crystal; case; method; remark; result
vacancy–impurity complex Sn_B–V_N in 2D h-BN (free-standing monolayer); -; rev-vdW-DF2; -; q at EF = E_VBM + Eg/2 0.00 e
gas-phase reaction Hf(NiPr2)(OMe)3 → Hf(NHiPr)(OMe)3 + propene; -; ωB97M(2)//PBE0-D3(BJ); not checked against measurements; enthalpy of reaction at 298 K 74.1 kJ mol⁻¹
diamond cubic elemental silicon; vacancy-carbon pair (Vac_Si–C_Si), total magnetization (μB): 1 for q = +1, 0 for q = 0; HISS; "the spin is unsure; may be a broken-symmetry spin state; such values missed their lab check"; "photon energy of vertical emission on electron capture at charge +1, if radiative 0.94 eV; vertical photoionisation energy for electron release from charge state 0 1.29 eV; vertical emission energy for radiative hole capture at charge state 0 0.14 eV; vertical optical transition energy for hole ionization at q = +1 0.48 eV"
Sc in place of Al at the 180° domain wall on (10-10) in wurtzite AlN; the zigzag inversion boundary IDB*, charge 0, one defect per 185 Å² of wall, wall moving held flat; r²SCAN on r²SCAN+rVV10 geometries; not checked against measurements; "energy barrier for the domain wall to step through the defect in the easier direction 5.905 eV; migration barrier for the domain-wall step through the defect, harder direction 6.032 eV; Ea for domain-wall motion past the defect (overall, easy direction) 6.097 eV; overall migration barrier of the domain wall past the defect in the harder direction 6.106 eV; domain-wall propagation barrier in the absence of the defect, at equal wall area 6.017 eV"
cluster of 4 Mo atoms on bare CoSi2(111) ending in Si-Co-Si; -; r²SCAN+rVV10; "this method missed its lab check; reactions weren't searched for, so a lower one may exist"; energy of the surface-bond-breaking configuration relative to the lowest-energy intact configuration -0.04 eV
a-SiO2 with 4.1 Si-CH3 groups/nm²; etch step (*O)2Si(CH3)2 + HCl(g) → (*O)SiCl(CH3)2 + *OH (HCl breaking the Si-O back bond), central Si with r(Si–O) = 1.64, 1.65 Å and r(Si–C) = 1.84, 1.85 Å before reaction, scissile bond 1.65 Å, A_cell = 1.45 nm²; HSE06-D3(BJ)//r²SCAN+rVV10; "not checked against measurements; may include the release of crowding strain; one patch of a glass that a learned potential made; one site of one small amorphous model"; product energy minus the sum of the isolated reactant energies 0.33 eV
bulk ZnO (P63mc) in which silicon occupies 2.78% of the zinc positions (impurity density 1.2×10²¹ cm⁻³); periodic dopants in the neutral charge state, lattice vectors of the r2SCAN-relaxed undoped host, spin-orbit effects omitted; r2SCAN meta-GGA; the same calculation in HSE06 missed its lab check; "Fermi level position with respect to the valence band edge (EF − Ev) 2.786 eV; absorption-edge blueshift 1.767 eV; m*e,opt 0.573 mₑ; unscreened Drude plasma energy 2.38 eV"
F_i in amorphous InGaZnO4 generated with a cooling rate of 270 K/ps; site occupied as fluoride at defect charge -1, F lying 2.21 Å from one Zn and 2.21 and 2.28 Å from two In cations, electron chemical potential at the CBM, ½F2 reference state; HSE06 (relaxed in HSE06); "a learned potential made the glass; not checked against measurements; one site in one model"; formation energy in charge state -1 -3.26 eV
one Ga atom on a free-standing pristine PtS2 monolayer with the octahedral 1T structure; -; rev-vdW-DF2 on r²SCAN+rVV10 geometries; not checked against measurements; trans-sheet penetration energy barrier measured from the deepest adsorption or binding site 3.53 eV
adsorption system of NH3 on hydroxylated Al2O3(0001) (α phase), 15.3 bridging OH nm^-2; molecularly adsorbed at 0.73 per nm²; ωB97M-V//r²SCAN+rVV10; not checked against measurements; adsorption energy, defined as E(adsorbate/surface) − E(surface) − E(free adsorbate) -0.47 eV
the gas-phase reaction Si(NMe2)3(StBu) → Si(NMe2)3(SH) + Me2C=CH2; -; ωB97M(2)//PBE0-D3(BJ); not checked against measurements; enthalpy of reaction at 298 K 69.4 kJ mol⁻¹
amorphous HfO2 capacitor with Ti3AlC(001) electrodes; "O atom (bonded to 3 Hf at 2.04 to 2.19 Å and 1 Ti at 2.08 Å; 2.1 Å into the amorphous HfO2 from the electrode's outer plane) in a stack"; r²SCAN ΔSCF; "atoms' shifts narrowly missed their lab check; one small model of the interface; the stack's own moments are left out; the oxide's binding energies are probably too high"; O 1s binding energy relative to the Fermi level, calibrated to one measured line 531.52 eV